First-principles data

formula & symmetry & functional & result \\
\hline
orthorhombic F6PdRaSr & Aea2 & r2SCAN + spin-orbit coupling & spin splitting of the valence band 1 meV; spin splitting of the conduction band 5 meV \\
monoclinic BiSe4Tl5 & C2/m & r2SCAN + spin-orbit coupling & spin splitting of the valence band 0.00 meV; valence-band linear Rashba/Dresselhaus spin-splitting coefficient 0.00 eV Å; spin splitting of the conduction band 0.00 meV; spin-splitting coefficient αCB 0.00 eV Å \\
tetragonal AlGaMgO4 & P4_122 & r2SCAN + spin-orbit coupling & spin splitting of the valence band 0.00 meV; spin splitting of the conduction band 0.00 meV \\
C14H16N4S2Si & P-1 & r2SCAN + spin-orbit coupling & spin splitting of the valence band 0.00 meV; valence-band linear Rashba/Dresselhaus spin-splitting coefficient 0.00 eV Å; spin splitting of the conduction band 0.00 meV; spin-splitting coefficient αCB 0.00 eV Å \\
monoclinic C9H10 & P2_1/c & r2SCAN + spin-orbit coupling & spin splitting of the valence band 0.00 meV; valence-band linear Rashba/Dresselhaus spin-splitting coefficient 0.00 eV Å; spin splitting of the conduction band 0.00 meV; spin-splitting coefficient αCB 0.00 eV Å \\
monoclinic AgBr5GaLi & C2/c & r2SCAN + spin-orbit coupling & spin splitting of the valence band 0.00 meV; valence-band linear Rashba/Dresselhaus spin-splitting coefficient 0.00 eV Å; spin splitting of the conduction band 0.00 meV; spin-splitting coefficient αCB 0.00 eV Å \\
VO(PO4) & P4/n & r2SCAN + spin-orbit coupling & spin splitting of the valence band 0.00 meV; valence-band linear Rashba/Dresselhaus spin-splitting coefficient 0.00 eV Å; spin splitting of the conduction band 0.00 meV; spin-splitting coefficient αCB 0.00 eV Å \\
Tl2BeGeTe4 & I-42m & r2SCAN + spin-orbit coupling & spin splitting of the valence band 2 meV; spin splitting of the conduction band 15 meV \\